{"compound": "KAl(CO3)2", "space_group": "R-3, rhombohedral", "method": "r2SCAN shifted to the HSE06 gap", "refractive index n (λ → ∞)": 1.58, "ion-clamped dielectric constant": 2.51, "refractive index n (λ = 589 nm)": 1.60, "zero-frequency electronic birefringence Δn(0)": 0.157, "Δn(589 nm)": 0.165, "Abbe number Vd": 72}
{"compound": "CoZr6Cl15", "space_group": "Im-3m, cubic", "method": "r2SCAN shifted to the HSE06 gap", "refractive index n (λ → ∞)": 2.35, "ion-clamped dielectric constant": 5.51, "refractive index n (λ = 589 nm)": 3.08, "direct absorption edge (α = 1 μm⁻¹) [eV]": 1.85, "calculated blueshift of the absorption onset from the bandgap [eV]": 0.00, "direct absorption edge (α = 10 μm⁻¹) [eV]": 2.07}
{"compound": "KNaOsO4", "space_group": "I-4", "method": "r2SCAN shifted to the HSE06 gap", "refractive index n (λ → ∞)": 1.80, "ion-clamped dielectric constant": 3.25, "refractive index n (λ = 589 nm)": 1.88, "zero-frequency electronic birefringence Δn(0)": 0.270, "Δn(589 nm)": 0.315, "Abbe number Vd": 9.2}
{"compound": "CuZn2(PO4)2", "space_group": "P-1", "method": "r2SCAN shifted to the HSE06 gap", "refractive index n (λ → ∞)": 1.72, "ion-clamped dielectric constant": 2.97, "refractive index n (λ = 589 nm)": 1.75, "zero-frequency electronic birefringence Δn(0)": 0.111, "Δn(589 nm)": 0.129, "Abbe number Vd": 43}
{"compound": "Rb5NbO4F2", "space_group": "Amm2, orthorhombic", "method": "r2SCAN shifted to the HSE06 gap", "refractive index n (λ → ∞)": 1.59, "ion-clamped dielectric constant": 2.54, "refractive index n (λ = 589 nm)": 1.61, "zero-frequency electronic birefringence Δn(0)": 0.001, "Δn(589 nm)": 0.001, "Abbe number Vd": 47}
{"compound": "K6PdAs2", "space_group": "R-3m", "method": "r2SCAN+rVV10 shifted to the HSE06 gap", "refractive index n (λ → ∞)": 2.71, "ion-clamped dielectric constant": 7.36, "refractive index n (λ = 589 nm)": 2.35, "zero-frequency electronic birefringence Δn(0)": 0.641, "Δn(589 nm)": 0.201, "direct absorption edge (α = 1 μm⁻¹) [eV]": 0.92}
{"compound": "SrLa2SnN4", "space_group": "Cmcm, orthorhombic", "method": "r2SCAN shifted to the HSE06 gap", "refractive index n (λ → ∞)": 2.56, "ion-clamped dielectric constant": 6.53, "refractive index n (λ = 589 nm)": 2.86, "zero-frequency electronic birefringence Δn(0)": 0.087, "Δn(589 nm)": 0.128, "direct absorption edge (α = 1 μm⁻¹) [eV]": 2.18}
{"compound": "TlH2SCl", "space_group": "Pmma, orthorhombic", "method": "r2SCAN+rVV10 shifted to the HSE06 gap", "refractive index n (λ → ∞)": 1.92, "ion-clamped dielectric constant": 3.70, "refractive index n (λ = 589 nm)": 1.99, "zero-frequency electronic birefringence Δn(0)": 0.040, "Δn(589 nm)": 0.055, "Abbe number Vd": 18}
{"compound": "KCdBr2F", "space_group": "P21/m, monoclinic", "method": "r2SCAN+rVV10 shifted to the HSE06 gap", "refractive index n (λ → ∞)": 1.75, "ion-clamped dielectric constant": 3.05, "refractive index n (λ = 589 nm)": 1.78, "zero-frequency electronic birefringence Δn(0)": 0.063, "Δn(589 nm)": 0.071, "Abbe number Vd": 30}
{"compound": "Cs2ZnTe2", "space_group": "Ibam", "method": "r2SCAN+rVV10 shifted to the HSE06 gap", "refractive index n (λ → ∞)": 2.19, "ion-clamped dielectric constant": 4.79, "refractive index n (λ = 589 nm)": 2.34, "zero-frequency electronic birefringence Δn(0)": 0.116, "Δn(589 nm)": 0.143, "Abbe number Vd": 10}
{"compound": "NaCrSnF6", "space_group": "P-31c", "method": "r2SCAN+U shifted to the HSE06 gap", "refractive index n (λ → ∞)": 1.64, "ion-clamped dielectric constant": 2.70, "refractive index n (λ = 589 nm)": 1.67, "zero-frequency electronic birefringence Δn(0)": 0.003, "Δn(589 nm)": 0.006, "Abbe number Vd": 28}
{"compound": "Ag2Te2O5", "space_group": "Ima2", "method": "r2SCAN+rVV10 shifted to the HSE06 gap", "refractive index n (λ → ∞)": 2.25, "ion-clamped dielectric constant": 5.05, "refractive index n (λ = 589 nm)": 2.33, "zero-frequency electronic birefringence Δn(0)": 0.162, "Δn(589 nm)": 0.187, "Abbe number Vd": 19}
{"compound": "VSe2", "space_group": "Cmce, orthorhombic", "method": "r2SCAN+rVV10 shifted to the HSE06 gap", "refractive index n (λ → ∞)": 3.87, "ion-clamped dielectric constant": 15.0, "refractive index n (λ = 589 nm)": 4.03, "zero-frequency electronic birefringence Δn(0)": 0.764, "Δn(589 nm)": 0.681, "direct absorption edge (α = 1 μm⁻¹) [eV]": 0.91}
{"compound": "NaBeF3", "space_group": "C2/c, monoclinic", "method": "r2SCAN shifted to the HSE06 gap", "refractive index n (λ → ∞)": 1.33, "ion-clamped dielectric constant": 1.77, "refractive index n (λ = 589 nm)": 1.34, "zero-frequency electronic birefringence Δn(0)": 0.002, "Δn(589 nm)": 0.002, "Abbe number Vd": 140}
{"compound": "NaY(SO4)2", "space_group": "P21/m", "method": "r2SCAN shifted to the HSE06 gap", "refractive index n (λ → ∞)": 1.62, "ion-clamped dielectric constant": 2.63, "refractive index n (λ = 589 nm)": 1.63, "zero-frequency electronic birefringence Δn(0)": 0.056, "Δn(589 nm)": 0.058, "Abbe number Vd": 75}
{"compound": "Mn2Sn3O8", "space_group": "C2/m, monoclinic", "method": "r2SCAN+U shifted to the HSE06 gap", "refractive index n (λ → ∞)": 1.90, "ion-clamped dielectric constant": 3.62, "refractive index n (λ = 589 nm)": 1.95, "zero-frequency electronic birefringence Δn(0)": 0.052, "Δn(589 nm)": 0.054, "direct absorption edge (α = 1 μm⁻¹) [eV]": 3.22}
{"compound": "Ag2Sc2TiS6", "space_group": "P-31m", "method": "r2SCAN shifted to the HSE06 gap", "refractive index n (λ → ∞)": 3.15, "ion-clamped dielectric constant": 9.92, "refractive index n (λ = 589 nm)": 3.95, "zero-frequency electronic birefringence Δn(0)": 0.009, "Δn(589 nm)": 0.540, "direct absorption edge (α = 1 μm⁻¹) [eV]": 1.68}
{"compound": "Rb2KAg3P2", "space_group": "R-3m, rhombohedral", "method": "r2SCAN+rVV10 shifted to the HSE06 gap", "refractive index n (λ → ∞)": 2.63, "ion-clamped dielectric constant": 6.90, "refractive index n (λ = 589 nm)": 3.29, "zero-frequency electronic birefringence Δn(0)": 0.138, "Δn(589 nm)": 0.623, "direct absorption edge (α = 1 μm⁻¹) [eV]": 2.03}
{"compound": "CaMgTaN3", "space_group": "P21/m, monoclinic", "method": "r2SCAN shifted to the HSE06 gap", "refractive index n (λ → ∞)": 2.66, "ion-clamped dielectric constant": 7.10, "refractive index n (λ = 589 nm)": 2.93, "zero-frequency electronic birefringence Δn(0)": 0.254, "Δn(589 nm)": 0.430, "direct absorption edge (α = 1 μm⁻¹) [eV]": 2.40}
{"compound": "KTmS2", "space_group": "R-3m, rhombohedral", "method": "r2SCAN shifted to the HSE06 gap", "refractive index n (λ → ∞)": 2.13, "ion-clamped dielectric constant": 4.53, "refractive index n (λ = 589 nm)": 2.22, "zero-frequency electronic birefringence Δn(0)": 0.093, "Δn(589 nm)": 0.116, "Abbe number Vd": 17}
{"compound": "SrSF", "space_group": "Cmce, orthorhombic", "method": "r2SCAN shifted to the HSE06 gap", "refractive index n (λ → ∞)": 1.92, "ion-clamped dielectric constant": 3.70, "refractive index n (λ = 589 nm)": 1.98, "zero-frequency electronic birefringence Δn(0)": 0.206, "Δn(589 nm)": 0.241, "Abbe number Vd": 24}
{"compound": "C8H8BrN3O2S", "space_group": "P-1, triclinic", "method": "r2SCAN+rVV10 shifted to the HSE06 gap", "refractive index n (λ → ∞)": 1.83, "ion-clamped dielectric constant": 3.33, "refractive index n (λ = 589 nm)": 1.88, "zero-frequency electronic birefringence Δn(0)": 0.322, "Δn(589 nm)": 0.363, "Abbe number Vd": 20}
{"compound": "PbAl2Cl8", "space_group": "C2/c", "method": "r2SCAN+rVV10 shifted to the HSE06 gap", "refractive index n (λ → ∞)": 1.77, "ion-clamped dielectric constant": 3.14, "refractive index n (λ = 589 nm)": 1.80, "zero-frequency electronic birefringence Δn(0)": 0.017, "Δn(589 nm)": 0.018, "Abbe number Vd": 34}
{"compound": "trirutile V2WO6", "method": "r2SCAN+U shifted to the HSE06 gap", "refractive index n (λ → ∞)": 2.49, "ion-clamped dielectric constant": 6.20, "refractive index n (λ = 589 nm)": 2.78, "zero-frequency electronic birefringence Δn(0)": 0.026, "Δn(589 nm)": 0.181, "direct absorption edge (α = 1 μm⁻¹) [eV]": 2.33}